## gaseous CF3CF=CH2⁻, doublet, anion of: 2,3,3,3-tetrafluoropropene
ωB97X-D3(BJ) results
remark: the ion is at best metastable
zero-point vibrational energy: 1.213 eV

## bare (101)-oriented anatase TiO2 substrate, ordered monolayer of the alcohol C8H18O (R-OH → RO* + H*, R = octyl, H* on a surface anion), molecules packed at 2.58 per nm², 1 to a cell
optB88-vdW on rev-vdW-DF2 geometries results
remark: not checked against measurements; protons moved, so the layer isn't quite the equation's product
ΔE_rxn per molecule (vs uncoated surface + gas, negative if favourable): -1.86 eV

## α-cristobalite SiO2(101) with 4.9 single silanols per nm², gain peak (mostly the bend of CH bonded to two C and Hf) in the infrared difference spectrum (after less before, reacting groups only, field normal to the surface, 20 cm-1 line width) of the step O-H* + Hf(MeCp)2Me(OMe) → O-Hf(MeCp)2(OMe)* + CH4, 1.6 nm² cell
r2SCAN+rVV10 results
remark: such values missed their lab check in r2SCAN+rVV10; the product may have lower forms
harmonic wavenumber: 1253 cm^-1

## gaseous dichlorobis(cyclopentadienyl)zirconium (ZrCp2Cl2), Cl atom (bonded to Zr; one of 2 alike), isolated molecule
RPBE ΔSCF on r2SCAN+rVV10 geometries results
remark: its lab check passed, but lacked some of these elements
chlorine 2p3/2 ionisation energy referred to the vacuum level and calibrated against one measured line: 204.04 eV
Cl 2p3/2 binding energy shift relative to Cl bonded to H in gas-phase HCl: -3.35 eV

## InGaZnO4 (space group P2/m), Ga on Zn's site next to Li on Zn's site, with its cations ordered, in its lowest form at each charge
DFT-HSE06 results
remark: not checked against measurements
E(0/+) - E_VBM: 0.30 eV
dε(+1/0)/dP, referenced to the VBM: -26 meV/GPa
pressure coefficient of E_C − ε(+1/0): 50 meV/GPa

## reaction MoH2Cp2* → MoH2(Cp)* + (Cp)* on Si-terminated hexagonal MoSi2(10-11)
rev-vdW-DF2 results
remark: this method puts whole depositions too far uphill
ΔE of reaction with adsorbates at infinite separation: -1.62 eV

## the reaction iPr-amd* → CH3CH(CH3)NC(CH2)NCH(CH3)CH3* + H* on Ni/Si-terminated NiSi(111), iPr-amd: N,N'-diisopropylacetamidinate
harmonic transition-state theory on optB88-vdW//rev-vdW-DF2 results
remark: the same calculation in rev-vdW-DF2 missed its lab check on barriers
log10(k_1/s⁻¹), forward step, T = 200 °C: 0.4
log10(k_1/s⁻¹), forward step, T = 300 °C: 2.7
log10(k_1/s⁻¹), forward step, T = 400 °C: 4.3
log₁₀(k_−1/s⁻¹), reverse step, per site with θ = 1 for each reacting adsorbate, T = 300 °C: 3.5

## Ge, Li_Ge defect, net charge -3, off-centre Li in the optimised geometry, akin to an interstitial with an adjacent vacancy, scattering by mobile carriers omitted
r2SCAN + T-matrix and Boltzmann transport results
remark: this method missed its lab check on dopants that give free carriers; rough, as it's largely extrapolated to long waves; rough, as its electronic state depends on the k-points; rough, as an atom is too loosely held to be harmonic; sensitive to a small gap between the defect's levels
phonon heat conductivity for 1 × 10²¹ defects per cubic centimeter at 300 K: 6.77 W/mK